NaCl-type magnesium selenide by HSE06@PBE => calculated band-gap energy 2.7 eV [measured: MgSe (zinc blende, F-43m): band gap 4.05 eV (300 K)]
NiCoZrHf (Amm2, no. 38), under biaxial strain of +2% in the (001) plane, other dimensions fixed by HSE06 => calculated band-gap energy 0.0 eV
ScNiCuAl (F-43m) by HSE06 => calculated band-gap energy 0.0 eV
PtIrMoW (Pmmm, no. 47) by HISS => calculated band-gap energy 0.0 eV
SnSi4Ge2C (Pm, no. 6) by PBEsol => calculated band-gap energy 0.0 eV
HgK2SiSe4 (I-42m, no. 121) by HSE06 => calculated band-gap energy 2.7 eV
GaIn5S8 (I-4, no. 82), -1% strain applied along the [110] axis by HSE06 => calculated band-gap energy 0.0 eV
LaEu4Ba (P4/mmm, no. 123) by HSEsol => calculated band-gap energy 0.0 eV
Al2BP2As (P3m1, no. 156), (10-10) in-plane biaxial strain of -0.5% by mBJ => calculated band-gap energy 1.8 eV
MgCaO2 (R-3m), -1.6% biaxial strain in the (0001) plane by HSE06 => calculated band-gap energy 6.1 eV
silver tetrathioarsenate (Pmn2_1, no. 31) by r2SCANh+SOC => calculated band-gap energy 1.6 eV
Cu7FeCo2 (Pm, no. 6) by r2SCAN => calculated band-gap energy 0.0 eV